DFT results

| crystal | space group | case | functional | index of refraction n(λ → ∞) at the independent-particle level | independent-particle birefringence Δn in the long-wavelength limit |
|---|---|---|---|---|---|
| delafossite CuAlO2 | R-3m | gap: HSE06, wavelength: 589, thickness: 500 | r2SCAN with independent particles and HSE06's gap, at long wavelengths | 2.14 | 0.281 |